According to DFT-PBEsol, (20-21)[1-210] STGB in hcp Hf (remark: the same calculation in r2SCAN missed its lab check) has a grain-boundary energy, γGB of 0.542 J m⁻².
According to PBE0-D3(BJ)//ωB97X-D3(BJ), gaseous SbS (name: antimony monosulfide) (remark: not checked against measurements) has a vertical IE of 7.82 eV, an IE_ad of 7.80 eV, an electron affinity at the fixed neutral geometry of 1.66 eV, an electron affinity (adiabatic) of 1.81 eV and an anion vertical electron detachment energy (VEDE) of 1.86 eV.
At the PBE0-D3(BJ)//ωB97X-D3(BJ) level, the gas-phase dissociative electron attachment e⁻ + SnCl3(SMe) → SnCl3 + SMe⁻ (remark: not checked against measurements) shows a thermochemical threshold at 0 K of 0.97 eV.
At the ωB97M-V//ωB97X-D3(BJ) level, the unimolecular decomposition of the isolated SeO2(OH)2 cation to SeO2(OH) + OH⁺ (remark: not checked against measurements) shows a dissociation energy at 0 K of 4.48 eV.
According to r2SCAN+rVV10, a freestanding (011)-oriented monoclinic HfO2 (P21/c) thin film with a thickness of 8 cation layers (with 1 × (O replaced by 2 Cl) on each face per 37 Å² cell) (remark: not checked against measurements; the k-mesh can miss a band edge) has a mean ionization potential (IP) of the top and bottom surfaces of 8.60 eV, an EA (average of both surfaces) of 4.08 eV and a computed VBM–CBM gap (counting any surface states) of 4.51 eV.
According to transition-state theory on rev-vdW-DF2//r2SCAN+rVV10, the etch step *WOCl2 + *Cl → WOCl3(g) (the W is an adatom, and takes Cl from the terrace) on W(110) with a terrace Cl density of 0.9 per nm² (1.13 nm² cell) (remark: not checked against measurements; a higher saddle may lie on the way; the products lie above the transition state) has a lg(k/s⁻¹) for passage over the barrier at 25 °C of -5.1, a lg(k/s⁻¹) for passage over the barrier at 250 °C of 2.5 and a lg(k/s⁻¹) for passage over the barrier at 600 °C of 6.6.
At the transition-state theory on r2SCAN+rVV10 level, one CH4 molecule in low-density amorphous form of SiO2 (at one cell's bottleneck, in a ring of 10 Si and 10 O atoms, centred 2.07 Å from the nearest atom of the undisturbed glass, closest contact H to O 2.31 Å) (remark: not checked against measurements; the glass is a bond-switching model; uncertain by an order of magnitude or more; a real film may be far more permeable) shows a log₁₀[P/(mol m⁻¹ s⁻¹ Pa⁻¹)] (that cell, dilute gas, 25 °C) of -31.1, a log₁₀[P/(mol m⁻¹ s⁻¹ Pa⁻¹)] (that cell, dilute gas, 200 °C) of -25.1, a log₁₀[P/(mol m⁻¹ s⁻¹ Pa⁻¹)] (that cell, dilute gas, 400 °C) of -22.0 and a log₁₀[P/(mol m⁻¹ s⁻¹ Pa⁻¹)] (that cell, dilute gas, 900 °C) of -18.7.
At the ωB97M-V/SMD//B3LYP-D4 level, the aqueous oxidation of the Ge-Ge bond of Ge(GeH3)3-GeH3 (a cluster model of germanium) by peracetic acid (3 further explicit waters, etchant at 1 mol/L, one-step oxidation) (remark: this method missed its lab check; probably too high, as this functional overestimates saddles with a long O-O bond) shows a Gibbs energy of the transition state relative to the separated reactants (2 Ge-O bonds form, Ge-Ge breaks and O-O breaks, 25 °C) of 150.0 kJ/mol.